Calculated properties

compound & symmetry & case & functional & remark & result & experiment \\
\hline
full-Heusler Sr2AuBi & - & - & r2SCAN & - & formation energy per atom -0.98 eV atom⁻¹ & - \\
Mg2Pt5Cu & I4/mmm, No. 139 & neutral copper-on-magnesium antisite, 32 atoms per supercell & mBEEF & - & N(E) within ~0.4 eV of EF 0.601 states/eV per atom & - \\
CuGa2AsTe2 & - & (100)-cut slab, thickness ≈ 10 Å, indices referred to the ordered cell, Sb substituted for the outermost As & HISS & - & electron affinity χ 3.97 eV & - \\
CaInO2Cl (1 0 0) surface & C2/m, No. 12 & 10.8 Å thick & HSE06 & - & E_surf 0.75 J m-2 & - \\
Ti2Pt2GaSb & I-42d & - & r2SCAN & - & hole conductivity effective mass (directional harmonic mean) 0.776 m₀ & - \\
ScInS3 & - & Zr substituting for Sc in a sheet, 1 in 4 & r2SCAN & doubtful & workfunction 4.68 eV & - \\
PtAl3 (1 0 0) surface & Pnma, No. 62 & 6.8 Å thick & HSE12s & - & workfunction 4.02 eV & - \\
Hf2Si & I4/mcm, No. 140 & - & r2SCAN & - & lattice constant a 6.551 Å; cell parameter along the c axis 5.162 Å & a = 6.553, c = 5.186 Å (Al2Cu type) \\
KAgRuF6 & P312, No. 149 & neutral interstitial potassium, 27 atoms per supercell & LC-ωPBE & doubtful & computed largest gap near EF 3.603 eV & - \\
L12 TiIr3 & - & platinum atom occupying a titanium lattice site, 1 in every 8 substituted & LDA & - & N(E) within ~0.4 eV of EF 0.765 states/eV per atom & - \\
La2CoAg & P21/m, No. 11 & - & PBEsol & - & N(E) within ~0.2 eV of EF 0.748 states/eV per atom & - \\
Au2AgIn2Sn & P-4m2, No. 115 & nickel atom occupying a gold lattice site, 1 in every 8 substituted & r2SCAN & - & N(E) within ~0.4 eV of EF 0.366 states/eV per atom & - \\
Mg5Ni (1 0 1) surface & P4/mmm, No. 123 & 9.0 Å thick & r2SCAN & - & workfunction 3.38 eV & - \\
AuAl & P-31m, No. 162 & thallium atom occupying an aluminum lattice site, 1 in every 18 substituted & r2SCAN & - & lattice constant a 7.443 Å; cell parameter along the c axis 4.814 Å; average distance from the impurity site to the 5 nearest atoms 2.817 Å; per-atom volume change ΔV/V0 2.340 % & - \\
MgSc5Zn4 (1 0 1) surface & P4/mmm, No. 123 & 9.7 Å thick & r2SCAN+D3(BJ)-ATM & - & computed electronic band gap 0.00 eV & - \\
MnCu2Ga (1 1 0) surface & Fm-3m, No. 225 & 6.2 Å thick & BEEF-vdW & doubtful & spin polarisation near the Fermi level -27.75 % & - \\
Co2PtAl3 & P4/mmm & - & MACE-MPA-0 (machine-learned potential) & doubtful: it relaxed to a cell whose proportions differ from the given one's by over 8% & compression modulus 194 GPa & - \\
Hf3CP & Cmcm & - & HSE06 & - & computed electronic band gap 0.00 eV & - \\
V2MoPd & P4/mmm & (110) surface, 4.3 Å film & r2SCAN+SOC & - & E_surf 2.22 J m-2 & - \\
Ca3NiIn3Ge2 & P-62m, No. 189 & - & PET-OMat-S (machine-learned potential) & - & average volume per atom 23.1 Å^3/atom & - \\
antiperovskite Ca3SnO & - & copper atom occupying a calcium lattice site, 1 in every 21 substituted & HSE06 & - & computed largest gap near EF 0.370 eV; computed energy separation between the highest filled and lowest empty states 0.000 eV & - \\
TaNbPd & P4/nmm & neutral Nb vacancy, 24-atom cell & r2SCAN & - & average outward breathing displacement of the defect's nearest neighbours -0.023 Å; largest displacement magnitude among host-lattice atoms 0.075 Å & - \\
LaYFe2CGe2 & Cm & neutral C vacancy, 28-atom cell & r2SCAN & doubtful & average outward breathing displacement of the defect's nearest neighbours -0.366 Å; largest displacement magnitude among host-lattice atoms 0.447 Å & - \\
Sr2AuIn3 & Cm & (010) surface, 9.7 Å film & r2SCAN+SOC & - & N(E) within ~0.2 eV of EF 0.517 states/eV per atom & - \\